First-principles data

At the r2SCAN level, Hf$_{4}$ZrN$_{5}$ (hafnium zirconium nitride) in Immm shows a DOS near E$_{F}$ (about ±0.4 eV) of 0.288 states/eV per atom. According to optB88-vdW, a neutral Ti vacancy (next to 3 C and 3 N) in Ti4CN3 in R-3m (32-atom cell) has a DOS near E$_{F}$ (about ±0.4 eV) of 0.329 states/eV per atom. At the PBEsol level, the Ru-Co-Ni-Al compound RuCoNiAl$_{3}$ in P3m1 shows a DOS near E$_{F}$ (about ±0.4 eV) of 0.415 states/eV per atom. At the PBEsol level, Pt$_{4}$SiGe$_{3}$ in Pm shows a DOS near E$_{F}$ (about ±0.4 eV) of 0.263 states/eV per atom and a ΔE$_{mix}$ vs. Pnma PtSi and Pnma PtGe of 3.406 meV/atom.